Simulation summary

HSE predicts that TiN(111)/GaN(10-10) contact with Ge_Ga at the interface (3.03×10¹⁴ cm⁻²) (remark: a nearly equal site gives another shift; a lone dopant may differ; an idealized interface; the same calculation in r2SCAN failed its lab check on Si and Ge) has a change in the conduction-band Schottky barrier with dopant segregation (doped − undoped) of -0.30 eV.

HSE06 with spin–orbit coupling predicts that GaAs0.8125Sb0.1875/ZnS0.25Se0.4375Te0.3125 on GaAs(110) (remark: this method failed a lab check: barrier for electrons) has a conduction band offset Ec(ZnS0.25Se0.4375Te0.3125) − Ec(GaAs0.8125Sb0.1875) of 0.068 eV.

r²SCAN predicts that TiN on GaSb(100) has an areal energy density of the interface of 1.36 J m⁻².

r²SCAN+rVV10 predicts that Mg(0001) deposited on Ti-terminated Ti3SiC2(0001) (312 MAX type) has a work of separation W_sep of 2.61 J m⁻², a W_adh (upper limit 2 × metal surface energy) of 1.33 J m⁻², a contact angle of 0 deg and an equilibrium interface separation deq of 2.65 Å.

r²SCAN+rVV10 predicts that monolayer GaSe on W(111) (remark: the sheet didn't stay whole) has an unrelaxed separation energy per unit area of 3.806 J m⁻², an interfacial separation d_int of 1.811 Å, a contact work function of 4.239 eV and a vacuum-level shift ΔE_vac upon sheet adsorption of 0.737 eV.

r²SCAN+rVV10 with HSE06 band edges gives AlGaN2(010) [wurtzite (10-10)]/V2O5(001) a valence band offset Ev(AlGaN2) − Ev(V2O5) of 1.26 eV and a conduction band offset Ec(AlGaN2) − Ec(V2O5) of 2.82 eV.

r²SCAN+rVV10 with HSE06 band edges gives CdTe(110)/CuGaSe2(110) a valence band offset Ev(CdTe) − Ev(CuGaSe2) of -0.24 eV and a conduction band offset Ec(CdTe) − Ec(CuGaSe2) of -0.31 eV.

r²SCAN+rVV10 with HSE06 band edges gives Fd-3m MgAl2O4(111) on Cm ScAl3N4(010) [wurtzite (11-20)] a valence band offset Ev(MgAl2O4) − Ev(ScAl3N4) of -0.94 eV and a conduction band offset Ec(MgAl2O4) − Ec(ScAl3N4) of 1.29 eV.

r²SCAN+rVV10 gives VRh3(100) on top of Ba2PdF6(100) (remark: this method failed a lab check: work of separation) a work of separation W_sep of 1.55 J m⁻².

r²SCAN+rVV10 gives cubic BN(100) on top of Ge(100) a work of separation W_sep of 1.68 J m⁻², a minimum distance across the interface d_min of 1.90 Å and an interfacial dipole of 1.97 eV.

r²SCAN with hybrid band edges predicts that GaN covered by amorphous Zr0.9La0.1O1.95 (remark: a learned potential made the glass) has a hole barrier height of 1.132 eV.

r²SCAN+rVV10 with HSE06 band edges gives cubic CuI(110)/InAs(110) (remark: not checked against measurements) a valence band offset Ev(CuI) − Ev(InAs) of -0.26 eV and a conduction band offset Ec(CuI) − Ec(InAs) of 2.01 eV.

r²SCAN+rVV10 predicts that P63/mmc Zr3Al3C5(0001) on R3m MoS2(0001) has a minimum distance across the interface d_min of 2.39 Å and an interfacial dipole of -0.99 eV.

r²SCAN+rVV10 with HSE06 band edges predicts that monolayer ZrSe3 on RhTe2 (remark: this method failed a lab check: a barrier's change between two contacts, against spectra) has a ΦBn of 0.545 eV and a ΦBp of 0.679 eV.

r²SCAN+rVV10 with HSE06 band edges predicts that I-42d SiO2(100) on R-3m RbSmS2(10-14) (remark: 4f levels left out) has a valence band offset Ev(SiO2) − Ev(RbSmS2) of -2.65 eV and a conduction band offset Ec(SiO2) − Ec(RbSmS2) of 2.09 eV.

HSE06 with spin–orbit coupling predicts that the In0.375Al0.25Ga0.375As0.1875Sb0.8125–AlxGa1−xSb (x = 0.25) heterointerface, coherently strained to (001)-oriented InAs has a conduction band offset Ec(Al0.25Ga0.75Sb) − Ec(In0.375Al0.25Ga0.375As0.1875Sb0.8125) of 0.253 eV, a valence band offset Ev(In0.375Al0.25Ga0.375As0.1875Sb0.8125) − Ev(Al0.25Ga0.75Sb) of -0.014 eV, a theoretical band gap Eg of In0.375Al0.25Ga0.375As0.1875Sb0.8125 of 0.659 eV and a theoretical band gap Eg of Al0.25Ga0.75Sb of 0.898 eV.

r²SCAN+rVV10 gives Cmc21 Rb2Se3(110) on R-3m YOF(0001) a work of separation W_sep of 0.29 J m⁻², a minimum distance across the interface d_min of 2.76 Å and an interfacial dipole of -0.31 eV.

HSE06 with spin–orbit coupling predicts that the InxGa1−xN (x = 0.125)–InxAl1−xN (x = 0.1875) heterointerface, coherently strained to (10−10)-oriented GaN has a conduction band offset Ec(In0.1875Al0.8125N) − Ec(In0.125Ga0.875N) of 0.537 eV, a theoretical band gap Eg of In0.125Ga0.875N of 2.769 eV and a theoretical band gap Eg of In0.1875Al0.8125N of 3.589 eV.

a dielectric-dependent hybrid with spin–orbit coupling predicts that the CaxPb1−xSnO3 (x = 0.5)–Ba0.5Ca0.5Hf0.5Ti0.5O3 heterointerface, coherently strained to (001)-oriented Ba0.5Ca0.5Hf0.5Ti0.5O3 (remark: this method failed a lab check: barrier for electrons) has a conduction band offset Ec(Ba0.5Ca0.5Hf0.5Ti0.5O3) − Ec(Ca0.5Pb0.5SnO3) of 0.193 eV.

r²SCAN predicts that the amorphous Al2O3–crystalline Nb3ZrN4 interface, interfacial oxygen 7 nm⁻² (remark: a learned potential made the glass) has a vacuum work function of the separated metal slab of 5.300 eV.

r²SCAN+rVV10 with HSE06 band edges predicts that Cmcm Ta3N5(001) on I4/mmm K2HgO2(110) has a valence band offset Ev(Ta3N5) − Ev(K2HgO2) of 1.83 eV and a conduction band offset Ec(Ta3N5) − Ec(K2HgO2) of 0.78 eV.

r²SCAN+rVV10 predicts that Mg2Si(110) on top of NiBr2(0001) has a work of separation W_sep of 0.29 J m⁻², a minimum distance across the interface d_min of 3.24 Å and an interfacial dipole of -0.77 eV.

r²SCAN+rVV10 gives SrMg(110) on top of LiOH(001) a minimum distance across the interface d_min of 2.61 Å and an interfacial dipole of 2.40 eV.

r²SCAN gives Pt3In on GaN(0001) an areal energy density of the interface of 0.59 J m⁻².

r²SCAN+rVV10 with HSE06 band edges predicts that a NbP(101) contact to VFeSb(110) (remark: this method failed a lab check: a barrier's change between two metals on one substrate) has a ΦBn of 0.58 eV and a ΦBp of 0.87 eV.

r²SCAN+rVV10 gives Ag2F(10-10) on top of AlGaN2(100) [wurtzite (11-20)] a minimum distance across the interface d_min of 1.72 Å and an interfacial dipole of -0.14 eV.

r²SCAN with HSE06 band edges gives Hf2Si on Si(111), with segregated Sb (remark: this method failed its lab check) a ΦBn of 0.38 eV and a ΦBp of 0.74 eV.

r²SCAN gives Al3Ta on amorphous Al2O3 (remark: a learned potential made the glass; this method failed a lab check: effective work function on HfO₂) an effective gate work function φm,eff of 3.681 eV.

r²SCAN with HSE06's opening gives an a-SiO2/largely crystalline HfO2 stack with a dipole layer of RbO_x, 10.9×10¹⁴ cations cm⁻² (remark: a learned potential made the glass; this method failed its lab check) a theoretical slab energy gap (Ec − Ev) of 3.337 eV.

r²SCAN+rVV10 with HSE06 band edges gives the 2D heterostructure PtSeTe/MoxW1−xSe2 (x = 0.5) a conduction band offset Ec(PtSeTe) − Ec(Mo0.5W0.5Se2) of -0.089 eV.

r²SCAN+rVV10 predicts that Ti2O3(0001) on top of Li3P(10-10) (remark: this method failed a lab check: work of separation) has a work of separation W_sep of 1.61 J m⁻².

r²SCAN+rVV10 gives Fm-3m NbC(100) on P6/mmm Li3N(11-20) (remark: this method failed a lab check: work of separation) a work of separation W_sep of 1.91 J m⁻².